formula & symmetry & functional & calculated least direct gap [eV] \\
\hline
MgNb$_{2}$N$_{4}$ & Cc & r2SCAN meta-GGA & 1.79 \\
K$_{3}$TaSe$_{4}$ & I$\bar{4}$3m & HSE06 hybrid DFT & 2.82 \\